crystal	space group	case	functional	remark	result
Fr₂Tl₂I₃Br	#6	-1% uniaxial strain along [001]	r2SCAN	without LO-TO splitting	highest Γ-point phonon frequency 72 1/cm
Mg₂Zn₃S₂Te₃	#160	-	PBEsol	-	bulk elastic modulus 50 GPa
magnesium aluminum niobium oxide (Mg₂AlNbO₆)	#225	-	MACE-MPA-0 (machine-learned potential)	-	volume 11.2 A^3/atom
PbMgSSe	P63mc	at 1 GPa	r²SCAN+rVV10	-	cell length a 4.004 angstrom; c-axis length 15.19 angstrom; ρ 5.394 g/cm^3; nearest-neighbor distance averaged over all atoms 2.579 angstrom; mean Mg-site bond distance (CN = 4) 2.486 angstrom